DFT results

Al6P4SbAs (Cm) | GGA-PBE (remark: doubtful) | electron effective mass 0.32 m0
lanthanum oxyiodide (LaOI) (P4/nmm), two-dimensional (2D) nanosheet, 2 layers | vdW-DF-cx | electron effective mass 0.67 m0